Calculated properties

crystal  symmetry  system  theory  remark  result
gas-phase reaction Rh(MeCp)(CO)2 + H2 → RhH(CO)2 + MeCpH  -  -  r2SCAN-D4//PBE0-D3(BJ)  not checked against measurements  enthalpy of reaction at 298 K 184.1 kJ/mol
tetragonal (P42/nmc) ZrO$_2$ doped with 6.25 at.% Si (cation basis)  -  clamped to the polar phase's (001) plane at 0% biaxial strain, in its own lowest orientation, one quasi-random Zr30Si2O64 cell  PBEsol  the same calculation in r2SCAN+rVV10 missed its lab check; the tetragonal cell is distorted, and is tetragonal only on average  relative energy ΔE (vs. monoclinic film) -9.0 meV per formula unit
a free-standing (111) film of 5 cation layers cut from polar orthorhombic (Pca21) Hf0.5Zr0.5O2  -  polar axis c, Hf and Zr in alternate planes, with 1 H2O taken up on each face per 45 Å² cell  r2SCAN on r2SCAN+rVV10 geometries  not checked against measurements  energy of the uncleaved crystal above the bulk monoclinic phase (space group P21/c) 54.6 meV per cation
gaseous MoCp2  -  name: bis(cyclopentadienyl)molybdenum  ωB97M-V without VV10//ωB97X-D3(BJ)  not checked against measurements  mean electronic polarisability at zero frequency 20.5 Å3
cubic yttrium oxide  -  N-on-O substitution, in its lowest form at each charge  HSE06  not checked against measurements  relaxation volume in charge state 0 2.9 Å3
Br adsorbed on clean Cu(100), coverage 7.9 nm⁻²  -  removal of one surface atom as Cu(g), 1.01 nm² cell  r2SCAN+rVV10  not checked against measurements; an upper bound  removal energy at the easiest site found, with any ligands taken from the surface 4.53 eV
zinc blende gallium arsenide  F$\bar{4}$3m  Sn–vacancy defect pair (Sn$_{\mathrm{Ga}}$–v$_{\mathrm{Ga}}$), charge -2, atom: As with 2 Ga at 2.45 Å and 1 Sn at 2.59 Å, 2.1 Å from the defect  r²SCAN  -  As Bader charge q (ground state) -0.45 e; shift in the QTAIM atomic charge of As from its value in the defect-free crystal 0.22 e
Be$_{17}$Ta$_2$  R$\bar{3}$m  r2SCAN structure  HSE06  -  specific Sharvin conductance, (0001) plane 0.505 ×10¹⁵ S/m²; specific Sharvin conductance, (10$\bar{1}$0) plane 0.468 ×10¹⁵ S/m²; specific Sharvin conductance, (11$\bar{2}$0) plane 0.465 ×10¹⁵ S/m²; specific Sharvin conductance, (10$\bar{1}$1) plane 0.482 ×10¹⁵ S/m²
a 3-atom Ir cluster on bare monoclinic HfO2(-111)  -  unreacted with the surface  PBEsol  the same calculation in r2SCAN+rVV10 missed its lab check; rests on an intact structure that is metastable against reacting with the surface  energy of the heaped or upright form less the flat-lying form -0.84 eV
Si$_2$H$_6$(ads) on Mo(321)  -  -  rev-vdW-DF2  some starts fell apart, so it may be short-lived  shortest Si–Mo bond length between adsorbate and surface 2.49 Å; shortest H–Mo bond length between adsorbate and surface 1.82 Å; max. Si-H bond length (adsorbate) 1.77 Å; r(Si–Si) within the adsorbate 2.54 Å
rutile cell of 8 TiO$_2$ formula units with substitution of 1 Y for Ti and 1 Cl for O  -  lowest arrangement found, stress-free, space group Cm  HSE06 on r2SCAN+rVV10 geometries  not checked against measurements; its symmetry isn't settled  computed band gap 3.76 eV
previously adsorbate-free (110) face of rutile-structure TiO$_2$ loaded with 2.6 HF per square nanometer  -  1.15 nm² cell  HSE06//r2SCAN+rVV10  a rebuilt layer, which a real surface needn't reach; sensitive to the slab's thickness  vacuum-referenced VBM of the slab's upper half -8.73 eV; conduction band edge of the slab's upper half on the absolute (vacuum) scale -4.83 eV
amorphous InGaZnO4  -  In atom (with a share of the trapped electrons; neighbours O at 2.19, 2.45 and 2.45 Å; nearest metal Ga at 2.81 Å; 2.55 Å from the defect) at an O vacancy holding one H (charge -1; as H on metal; the missing O was bonded to 1 Ga and 2 Zn; nearest metals Ga at 1.8 Å, Zn at 2.1 Å, In at 2.5 Å, Zn at 3.0 Å and Zn at 3.4 Å)  r2SCAN ΔSCF  not checked against measurements; a learned potential made the glass; metals trap two of the electrons, and in HSE06 such forms are almost never as stable as charge +1; includes a lasting rearrangement of the glass; without the cell's charged background, about 0.2 eV higher per unit of positive charge  In 3d core-level shift (CLS) from the mean In binding energy in the pristine film 0.39 eV
amorphous Si$_3$N$_4$ with 4.3 NH$_2$ and 4.3 NH per 100 Å² of surface  -  reaction N-H* + RuCp2 → N-Ru(C5H5)* + CpH (RuCp2 = bis(cyclopentadienyl)ruthenium), 1.16 nm² cell, gas at 10 Pa  transition-state theory on optB88-vdW//r2SCAN+rVV10  r2SCAN+rVV10 missed its lab check on sticking probabilities; its edge-sharing tetrahedra may be unusually reactive; one patch of a glass that a learned potential made; the slab has a lower form  Arrhenius activation energy of the surface reaction starting from the adsorbed state at 250 °C 2.23 eV; log10 k$_{fwd}$ (k$_{fwd}$ in s⁻¹, adsorbed reactant) at 250 °C -9.5; log10 k$_r$ (reverse reaction, k$_r$ in s⁻¹) at 250 °C 7.4; log10 of the reaction probability per impingement at T = 250 °C -18.5
Si$_{40}$C$_{44}$H$_{60}$ model of a-SiC:H at 42 at% H  -  reaction Si-H + HF → Si-F + H2 of one molecule with one Si-H bond, at one 1.49 Å bond picked for a low transition state, with the attacked Si bonded to H at 1.49, C at 1.86, C at 1.90 and C at 1.92 Å, and the leaving H to 1 Si  PBE0-D3(BJ) on r2SCAN+rVV10 geometries  the glass is a bond-switching model  computed band gap at Γ of the host cell before the molecule is added 4.32 eV; computed band gap E$_g$ of the simulation cell (Γ point, pre-reactive complex) 4.33 eV; computed HOMO–LUMO gap of the transition-state cell at Γ 4.33 eV; computed supercell band gap at Γ in the product state 4.30 eV
gas-phase reaction Al(CH3CH(CH3)O)(CH3)2 + Si(OH)(OSiH3)3 → Al(CH3CH(CH3)O)(CH3)(OH) + Si(CH3)(OSiH3)3  -  second reactant: a molecular model of a lone silanol; surface modeled: silica  transition-state theory with Eckart tunneling on r2SCAN-D4//ωB97X-D3(BJ)  not checked against measurements  log₁₀ of the rate coefficient in cm³ molecule⁻¹ s⁻¹ at 100 °C in the high-pressure limit -22.5; log₁₀ of the rate coefficient in cm³ molecule⁻¹ s⁻¹ at 200 °C in the high-pressure limit -21.8; log₁₀ of the rate coefficient in cm³ molecule⁻¹ s⁻¹ at 300 °C in the high-pressure limit -21.3; log₁₀ of the rate coefficient in cm³ molecule⁻¹ s⁻¹ at 400 °C in the high-pressure limit -20.8
clean InP(110)  -  reaction H2S(g) → SH* + H* (dissociative adsorption; SH goes to the In atom and H to the P atom) at two bonded surface atoms (bare In and bare P), 1.47 nm² cell  r2SCAN+rVV10  charges from the smooth valence density  total Bader charge of the atoms that came from the gas (at the transition state) -0.24 e; total Bader charge of the atoms that came from the gas (with the products adsorbed) -0.90 e
amorphous In-Ga-Zn oxide (In:Ga:Zn = 4:1:1)  -  O atom (bonded to 2 In and 2 Zn; 3.53 Å from the defect) at interstitial H (charge +1; as a hydroxyl; nearest metals In at 2.3 Å, In at 2.6 Å, Zn at 2.6 Å, In at 2.6 Å and In at 2.8 Å)  r²SCAN  such values missed their lab check; a learned potential made the glass  ¹⁷O quadrupole coupling C_Q (eQV_zz/h) -2.61 MHz; asymmetry η$_Q$ of the quadrupole coupling tensor 0.32
dielectric stack of HfO$_2$ on nitrided SiO$_2$ on the (001) surface of silicon  -  O atom (bonded to 2 Si at 1.62 to 1.72 Å with an angle of 151°; 1.7 Å from the defect's centre; 0.2 Å into the amorphous SiO2 from the Si/SiO2 interface at the channel's upper face) at a Si dangling bond (backed by two Si and one O) (charge -1; at the Si/SiO2 interface at the channel's upper face) in a stack  HSE06 ΔSCF  atoms' shifts narrowly missed their lab check; one small model of the interface  O 1s core-level shift relative to the same atom in the defect-free structure -1.07 eV
planar-constrained hexagonal h-Al$_{0.75}$Sc$_{0.25}$N with 16.7% of the cations replaced by Ga  -  clamped to the wurtzite phase's (0001) plane at +2% biaxial strain, one quasi-random Al28Sc12Ga8N48 cell  r2SCAN+rVV10  -  effective coordination of Al atoms 3.8; average bond distance of Al to its bonded neighbors 1.896 Å; effective coordination of Ga atoms 3.7; average bond distance of Ga to its bonded neighbors 1.922 Å; effective coordination of Sc atoms 4.6; average bond distance of Sc to its bonded neighbors 2.069 Å
Si(NH$_2$)F$_2$-N(SiH$_3$)$_2$ + H$_3$PO$_4$ reaction in water (Si–N bond breaking, silicon nitride cluster model)  -  3 further explicit waters, etchant at 1 mol/L, associative path  ωB97M-V/C-PCM//B3LYP-D4  this method missed its lab check  ΔG(TS4) vs. separated reactants (H transfer, 25 °C) -15.5 kJ/mol; Gibbs free energy change from the separated reactants to the fourth intermediate (an adduct) at 25 °C -19.1 kJ/mol; ΔG(TS5) vs. separated reactants (H transfer, 25 °C) -4.9 kJ/mol; ΔG for forming the fifth intermediate, an adduct, from the separate reactants at 25 °C -29.7 kJ/mol; ΔG‡ of the Si-N bond-breaking transition state TS6 with respect to the separated reactants at 25 °C -12.9 kJ/mol; Gibbs energy ΔG of the post-reactive complex relative to the reactants at infinite separation (25 °C) -45.8 kJ/mol
HfI$_4$ on hydroxylated monoclinic ZrO$_2$($\bar{1}$11) with 4.5 bridging OH per nm²  -  coverage 0.75 per nm², intact  r2SCAN+rVV10  a bond of the surface opens  net atoms-in-molecules (Bader) charge on the adsorbate -0.06 e; adsorbate-induced shift of the vacuum level 1.41 eV
the reaction Ti(CH3)Cl3* + AlH3* → Ti(CH3)Cl2* + AlH3Cl* on Al-terminated γ-TiAl(110)  -  -  optB88-vdW//rev-vdW-DF2  the same calculation in rev-vdW-DF2 missed its lab check  transition-state energy relative to the separately adsorbed reactants 1.06 eV
Ga$_2$O$_3$ in the amorphous phase  -  O atom (bonded to 3 Ga; 3.62 Å from the defect) at interstitial H (charge -1; as a hydroxyl; nearest metals Ga at 2.5 Å, Ga at 2.5 Å, Ga at 2.6 Å, Ga at 2.7 Å and Ga at 2.7 Å)  HSE06 on r2SCAN geometries  such values missed their lab check; a learned potential made the glass; metals trap two of the electrons, and in HSE06 such forms are almost never as stable as charge +1; includes a lasting rearrangement of the glass  ¹⁷O quadrupole coupling C_Q (eQV_zz/h) 5.84 MHz